Computed values

InGaN2 [I-42d], (110) surface, 3.4 Å film; GGA-PBE; mean nearest-neighbor separation: 1.908 Å; distance between the top and bottom atomic planes of the slab: 1.930 Å; shortest nearest-neighbor distance: 1.859 Å
MgRuSn4 [I4/mcm], neutral Mg interstitial, 24-atom cell, from the pure elements; GGA-PBE; ΔE<sub>f</sub>: 2.31 eV
(11-20) TiV<sub>3</sub>Al<sub>2</sub>C<sub>2</sub> surface [No. 156], 4.4 Å film; r²SCAN (remark: doubtful: it includes the strain energy of another functional's geometry); surface formation energy: 2.74 J/m²
Si3GeC2O2S2 [P1]; LDA (remark: doubtful); hole conductivity effective mass (directional harmonic mean): 2.463 m₀
(11-20) Al<sub>3</sub>NPAs surface [No. 156], 7.3 Å film; WC; valence band maximum below the vacuum level: 5.17 eV
(100) ordered SnSe<sub>0.5</sub>Te<sub>0.5</sub> surface [No. 12], 14.2 Å film; LDA (remark: doubtful); work function: 4.26 eV
PbSi3C4 [P3m1]; GGA-PBE; a-axis length: 3.245 Å; length of lattice vector c: 10.81 Å
Hf<sub>2</sub>ZrSe<sub>4</sub>Te<sub>2</sub> [No. 12], 2D form, 1 layer; optB88-vdW (remark: doubtful: it includes the strain energy of another functional's geometry); enthalpy of formation: -1.16 eV per atom
InSbSe3, neutral Se vacancy (next to 4 In and 2 Sb) in a sheet, 20-atom cell, from the pure elements; LDA (remark: doubtful: it includes the strain energy of another functional's geometry); ΔE<sub>f</sub>: 1.64 eV
(110) cubic aluminum arsenide surface, 6.1 Å film; LDA; valence band maximum below the vacuum level: 5.56 eV [observed: AlAs (F-43m): ionisation energy = 6 eV]
AlBNP [No. 156], neutral B antisite on the P site, under -1% of biaxial strain in the (0001) plane (on the ordered crystal's own axes), 36-atom cell, from the pure elements; GGA-PBE; ΔE<sub>f</sub>: 2.66 eV
YVO<sub>4</sub> (yttrium orthovanadate) [No. 141]; r²SCAN; a-axis length: 7.131 Å; length of lattice vector c: 6.296 Å [observed: a = 7.123, c = 6.291 Å (zircon)]